TiSnO<sub>3</sub> (Amm2), fixed GeTiO<sub>3</sub> cell
functional: DFT-r2SCAN
mean nearest-neighbour distance: 1.918 Å
d<sub>avg</sub> (Sn site to first-shell neighbours): 2.195 Å

CrTi<sub>4</sub>N<sub>5</sub> (R-3m), fixed Hf<sub>4</sub>CrN<sub>5</sub> cell
functional: DFT-r2SCAN
mean nearest-neighbour distance: 2.210 Å
⟨d<sub>NN</sub>⟩ (Ti site, 6-fold coordination): 2.226 Å

1T-palladium diselenide, under uniaxial strain of +2.4% in the [0001] direction, other dimensions fixed
functional: DFT-r2SCAN
mean nearest-neighbour distance: 2.529 Å
shortest bond length from Se to its first coordination sphere: 2.529 Å
maximum distance from Se to its first-shell neighbors: 2.529 Å

Ca<sub>4</sub>SbS<sub>2</sub>Cl (I4/mmm), fixed Ca<sub>4</sub>AsS<sub>2</sub>Cl cell
functional: DFT-HSE06
mean nearest-neighbour distance: 2.889 Å
⟨d<sub>NN</sub>⟩ (Sb site, 6-fold coordination): 2.912 Å

MgInSnSb (P4mm), +1.5% uniaxial strain along [001], other dimensions held
functional: DFT-r2SCAN
mean nearest-neighbour distance: 3.180 Å
shortest bond length from Mg to its first coordination sphere: 3.093 Å
maximum distance from Mg to its first-shell neighbors: 3.363 Å

TiPdAu (I4mm), -3% uniaxial strain along [110], other dimensions held
functional: DFT-r2SCAN
mean nearest-neighbour distance: 2.668 Å
shortest bond length from Pd to its first coordination sphere: 2.647 Å
maximum distance from Pd to its first-shell neighbors: 2.954 Å

Al<sub>2</sub>Mo<sub>5</sub> (R-3m), fixed Fe<sub>5</sub>Al<sub>2</sub> cell
functional: DFT-PBEsol
mean nearest-neighbour distance: 2.436 Å
d<sub>avg</sub> (Mo site to first-shell neighbours): 2.587 Å

titanite-type CaGe<sub>2</sub>O<sub>5</sub> (C2/c), sheared by +1.8% between the [100] and [010] axes
functional: DFT-HSE06
mean nearest-neighbour distance: 1.835 Å
shortest bond length from Ca to its first coordination sphere: 2.288 Å
maximum distance from Ca to its first-shell neighbors: 2.515 Å

MoWPt4Si6 (Pm), -3% biaxial strain in the (001) plane, other dimensions held
functional: DFT-r2SCAN
mean nearest-neighbour distance: 2.404 Å
shortest bond length from Mo to its first coordination sphere: 2.466 Å
maximum distance from Mo to its first-shell neighbors: 2.935 Å

Mg<sub>2</sub>Pb<sub>3</sub>S<sub>5</sub> (I4/mmm), fixed Pb<sub>3</sub>Cd<sub>2</sub>S<sub>5</sub> cell
functional: DFT-HSE06
mean nearest-neighbour distance: 2.650 Å
⟨d<sub>NN</sub>⟩ (Mg site, 6-fold coordination): 2.794 Å

PdTiGe (Pnma), under uniaxial strain of +1% in the [001] direction, other dimensions fixed
functional: DFT-r2SCAN
mean nearest-neighbour distance: 2.536 Å
shortest bond length from Ti to its first coordination sphere: 2.661 Å
maximum distance from Ti to its first-shell neighbors: 3.418 Å

Ge<sub>3</sub>S<sub>5</sub>Te (P3m1), fixed Hf<sub>3</sub>S<sub>5</sub>Te cell
functional: r2SCAN+rVV10
mean nearest-neighbour distance: 2.530 Å
d<sub>avg</sub> (Ge site to first-shell neighbours): 2.495 Å

Zn<sub>3</sub>MgSe<sub>4</sub> (P3m1), fixed MgZn<sub>3</sub>S<sub>4</sub> cell
functional: DFT-PBEsol
mean nearest-neighbour distance: 2.338 Å
⟨d<sub>NN</sub>⟩ (Se site, 4-fold coordination): 2.352 Å

Li<sub>3</sub>Co<sub>2</sub>Hf<sub>3</sub> (P-62m), fixed Hf<sub>3</sub>Co<sub>2</sub>Cu<sub>3</sub> cell
functional: DFT-r2SCAN
mean nearest-neighbour distance: 2.498 Å
⟨d<sub>NN</sub>⟩ (Li site, 12-fold coordination): 2.847 Å

Bi<sub>2</sub>Sb<sub>4</sub>SeTe<sub>8</sub> (P3m1), sheared by +6.75% between the [1-100] and [11-20] axes
functional: HSE06+D3
mean nearest-neighbour distance: 2.959 Å
shortest bond length from Bi to its first coordination sphere: 3.006 Å
maximum distance from Bi to its first-shell neighbors: 3.232 Å

YAuOTe (Cmme), on the lattice of YAuOSe
functional: DFT-HSE06
mean nearest-neighbour distance: 2.414 Å
⟨d<sub>NN</sub>⟩ (Te site, 2-fold coordination): 2.591 Å

Ga<sub>5</sub>Ir<sub>2</sub>Ba (Immm), fixed BaNi<sub>2</sub>Ga<sub>5</sub> cell
functional: DFT-r2SCAN
mean nearest-neighbour distance: 2.524 Å
⟨d<sub>NN</sub>⟩ (Ir site, 7-fold coordination): 2.506 Å

InPt<sub>3</sub> (I4/mmm), under uniaxial strain of +2.4% in the [110] direction, other dimensions fixed
functional: DFT-r2SCAN
mean nearest-neighbour distance: 2.846 Å
shortest bond length from In to its first coordination sphere: 2.846 Å
maximum distance from In to its first-shell neighbors: 2.955 Å

Ag<sub>2</sub>Nb (Immm), fixed NbPd<sub>2</sub> cell
functional: DFT-PBEsol
mean nearest-neighbour distance: 2.764 Å
⟨d<sub>NN</sub>⟩ (Ag site, 12-fold coordination): 2.782 Å

Ge<sub>2</sub>Sb<sub>4</sub>SeTe<sub>7</sub> (Pm), sheared by +1.12% between the [010] and [001] axes
functional: r2SCAN+rVV10
mean nearest-neighbour distance: 2.945 Å
shortest bond length from Ge to its first coordination sphere: 2.811 Å
maximum distance from Ge to its first-shell neighbors: 2.816 Å

Zn<sub>2</sub>AgLa (Fm-3m), fixed ZrAgZn<sub>2</sub> cell
functional: DFT-r2SCAN
mean nearest-neighbour distance: 2.784 Å
⟨d<sub>NN</sub>⟩ (La site, 8-fold coordination): 2.784 Å

ZrTiTa2N4 (Pmm2), +2% biaxial strain in the (001) plane, other dimensions held
functional: DFT-r2SCAN
mean nearest-neighbour distance: 2.208 Å
shortest bond length from Ti to its first coordination sphere: 2.235 Å
maximum distance from Ti to its first-shell neighbors: 2.267 Å

orthorhombic PVO<sub>4</sub> (Cmcm), +−+− spin arrangement
functional: DFT-PBEsol
mean nearest-neighbour distance: 1.607 Å

Ni<sub>7</sub>Ti (P-6m2), fixed VNi<sub>7</sub> cell
functional: DFT-PBEsol
mean nearest-neighbour distance: 2.434 Å
⟨d<sub>NN</sub>⟩ (Ti site, 12-fold coordination): 2.473 Å